DFT results

Task: estimate the r²SCAN result for Ba$_3$Gd(BO$_3$)$_3$ (R$\bar{3}$).
Answer: formation energy -3.13 eV/atom

Task: estimate the r²SCAN+rVV10 result for CsPbGaTe3 (Cmcm).
Answer: formation energy -0.72 eV/atom

Q: What does r²SCAN give for Fe$_2$Pd$_8$Pt (Immm)?
A: The formation energy is -0.07 eV/atom.

Q: What does r²SCAN give for Mn$_2$Co$_3$Ge (P$\bar{3}$m1)?
A: The formation energy is -0.23 eV/atom.